DFT results

1. monoclinic InGaZnO₄ [P2/m, No. 10], lithium–fluorine complex (Li_Zn–F_O), Ga and Zn ordered in rows, charge +2, spin 1, on the O site with 3 In and 1 Zn at a mean 2.12 Å, about C1 symmetry, nucleus: Li with 4 O at 1.87 to 2.11 Å and 1 F at 2.04 Å, part of the defect, 1.96 Å from the atom with the most spin: r2SCAN on HSE06 geometries a_iso(⁷Li) -2.17 MHz, anisotropic ⁷Li hyperfine constant b (A∥ = a + 2b) 1.27 MHz, CQ(⁷Li) 0.12 MHz, spin density integrated over the atom's Voronoi cell -0.008 electrons